NbCl5 adsorbed on amorphous SiO2 with 4.1 OH per nm², coverage 0.69 per nm², intact by r2SCAN+rVV10 (remark: this method missed its lab check; one small patch, and a learned potential made the glass; the surface is metastable, as it has a lower form) → adsorption energy (negative if bound) -1.14 eV
SiH3Cl adsorbed on the fluorinated m-HfO2(-111) surface with a surface F density of 18.3 nm⁻², molecular adsorption, coverage 0.76 nm⁻² by HSE06-D3//r2SCAN+rVV10 (remark: not checked against measurements; the surface is metastable, as it has a lower form) → adsorption energy (negative if bound) -0.50 eV
H2 adsorbed on AlN(0001), with NH2 on three in four of the top Al atoms and NH3 on the rest, coverage 1.00 per nm², intact by HSE06-D3//r2SCAN+rVV10 (remark: not checked against measurements; the slab has an unscreened polarization field) → adsorption energy (negative if bound) -0.07 eV
HI/Si(100)-(2×1) with OH and H on opposite ends of each dimer and every OH on the same side of the row, molecular adsorption, coverage 0.85 nm⁻² by rev-vdW-DF2//r2SCAN+rVV10 (remark: not checked against measurements; at best metastable, as a reacted form is lower in r2SCAN+rVV10) → adsorption energy (negative if bound) -0.31 eV
NH3 adsorbed on fluorinated α-Al2O3(1-102), with 8.2 terminal F and 8.2 bridging F per nm², coverage 0.82 per nm², intact by ωB97M-V//r2SCAN+rVV10 (remark: not checked against measurements; the surface is metastable, as it has a lower form; a bond of the surface opens) → adsorption energy (negative if bound) -1.62 eV
B2H6 on amorphous Si3N4 (4.3 NH2 and 4.3 NH per nm²), molecular adsorption, coverage 0.86 nm⁻² by RPBE-D3//r2SCAN+rVV10 (remark: not checked against measurements; one small patch, and a learned potential made the glass; the surface is metastable, as it has a lower form; at best metastable, as a reacted form is lower in r2SCAN+rVV10) → adsorption energy (negative if bound) -0.41 eV
H2O adsorbed on hydroxylated MgO(111), with 13.1 bridging OH per nm², coverage 1.09 per nm², intact by HSE06-D3//r2SCAN+rVV10 (remark: not checked against measurements) → adsorption energy (negative if bound) -0.49 eV
TiF4 adsorbed on the hydrogen-terminated Si0.5Ge0.5(100) surface with a (2×1) dimer reconstruction and a single H on each dimer atom, molecular adsorption, coverage 0.82 nm⁻² by RPBE-D3//r2SCAN+rVV10 (remark: not checked against measurements; one random arrangement of the alloy) → adsorption energy (negative if bound) -0.32 eV
AlMe2Cl adsorbed on Co(0001), with a full layer of H in fcc hollows, coverage 1.19 per nm², intact by r2SCAN+rVV10 (remark: not checked against measurements; counts from the monomer, though the vapour can be largely dimers) → adsorption energy (negative if bound) -0.59 eV
NO on clean C54-TiSi2(001), molecular adsorption, coverage 0.64 nm⁻² by RPBE (remark: not checked against measurements; the thin slab distorts; the surface is metastable, as it has a lower form; at best metastable, as a reacted form is lower in r2SCAN+rVV10) → adsorption energy (negative if bound) -3.00 eV
PF3 adsorbed on Mo(110) precovered with 4.6 N per nm², 1.75 nm² cell by optB88-vdW//rev-vdW-DF2 (remark: the same calculation in rev-vdW-DF2 missed its lab check on clean surfaces; the search may have missed a lower arrangement of the layer) → adsorption energy E_ads (negative = bound) -1.59 eV
HF adsorbed on hydroxylated hexagonal La2O3(0001), with 10.0 OH per nm², coverage 0.83 per nm², intact by RPA+rSE@PBEsol//r2SCAN+rVV10 (remark: not checked against measurements; one of several forms of this termination; the surface is metastable, as it has a lower form; at best metastable, as a reacted form is lower in r2SCAN+rVV10) → adsorption energy (negative if bound) -0.98 eV
RhCp(CO)2 adsorbed on Rh(111) precovered with 10.2 O per nm², cell cross-section 1.57 nm^2 by rev-vdW-DF2 (remark: this method missed its lab check on clean surfaces) → adsorption energy E_ads (negative = bound) -2.29 eV
SiCl2 adsorption complex on clean W(110), molecular adsorption, coverage 0.88 nm⁻² by r2SCAN+rVV10 (remark: this method missed its lab check; at best metastable, as a reacted form is lower in r2SCAN+rVV10) → adsorption energy (negative if bound) -3.57 eV
CH3-precovered (6.5 nm⁻²), Al-terminated RuAl(100) with adsorbed Al(CH3)3, cell cross-section 1.07 nm^2 by rev-vdW-DF2 (remark: this method missed its lab check on clean surfaces) → adsorption energy E_ads (negative = bound) -0.49 eV
Al(C2H5)3 adsorbed on Al-terminated θ-CuAl2(001) precovered with 8.2 Cl per nm², 1.46 nm² cell by r2SCAN+rVV10//rev-vdW-DF2 (remark: the same calculation in rev-vdW-DF2 missed its lab check on clean surfaces; the surface itself rearranges) → adsorption energy E_ads (negative = bound) -0.68 eV
TiCl4/anatase TiO2(001) adsorption system with a bare substrate, molecular adsorption, coverage 0.78 nm⁻² by HSE06-D3//r2SCAN+rVV10 (remark: not checked against measurements; partly dissociated, with a bond stretched by over 18%; the real surface's reconstruction is left out; at best metastable, as a reacted form is lower in r2SCAN+rVV10; a bond of the surface opens) → adsorption energy (negative if bound) -3.92 eV
TiN(111) with 1 ML NH on the next N sites and adsorbed HCOOH, molecular adsorption, coverage 1.08 nm⁻² by rev-vdW-DF2 (remark: not checked against measurements; an idealized termination) → adsorption energy (negative if bound) -0.49 eV
atomic N adsorbed on a free monolayer of MoS2, coverage 0.72 per nm² by ωB97M-V//r2SCAN+rVV10 (remark: not checked against measurements) → adsorption energy (negative if bound) -0.69 eV, energy of adsorption from half an isolated N2 molecule 4.32 eV
isobutane adsorbed on bare Cu(111), molecular adsorption, coverage 1.14 nm⁻² by r2SCAN+rVV10 (remark: this method missed its lab check) → adsorption energy (negative if bound) -0.50 eV